Crystal & Symmetry & Case & Method & Remark & Highest optical phonon frequency at Γ [1/cm] \\
\hline
MgHgZnS$_3$ (magnesium mercury zinc sulfide) & P3m1 & -2.4% biaxial (0001) strain at constant perpendicular cell length & PBEsol & without LO-TO splitting & 391 \\
HfVC (hafnium vanadium carbide) & Pnma & - & MACE-MPA-0 (machine-learned potential) & without LO-TO splitting & 515 \\
intermetallic Ti$_3$Mo$_3$Co$_7$ & R3m & - & MACE-MPA-0 (machine-learned potential) & without LO-TO splitting & 306 \\
HfZrN2 & P4/mmm & - & PBE & without LO-TO splitting & 501 \\
Ruddlesden-Popper Sr$_2$SnO$_4$ & I4/mmm & - & rigid-ion Morse (force field) & without LO-TO splitting & 752 \\
KMgYN$_2$ (potassium magnesium yttrium nitride) & P$\bar{4}$m2 & - & PBEsol & without LO-TO splitting & 510 \\
Hg$_2$SbI & P3m1 & - & SevenNet-0 (machine-learned potential) & without LO-TO splitting & 90 \\
Ga$_2$Se$_2$Te & - & 2D sheet, with the lattice vectors of Sb$_2$Se$_2$Te & CHGNet 0.3.0 (machine-learned potential) & without LO-TO splitting & 197 \\